CdSiO3 [R-3], at 2 GPa
functional: PBE
ΔH relative to Pmn21: -112.7 meV/atom